At the harmonic transition-state theory on rev-vdW-DF2 level, OSiO(ads) → SiO(ads) + O(ads) on NiSi(111) with mixed Ni/Si termination (remark: this method missed its lab check on barriers; the barrier may be too low, as DFT didn't follow the whole path) shows a log10 of the forward rate coefficient in s⁻¹ at 200 °C of 8.4, a log10 of the forward rate coefficient in s⁻¹ at 300 °C of 9.1, a log10 of the forward rate coefficient in s⁻¹ at 400 °C of 9.7 and a log10 of the backward rate constant in site⁻¹ s⁻¹ at 300 °C and unit coverages of 7.7.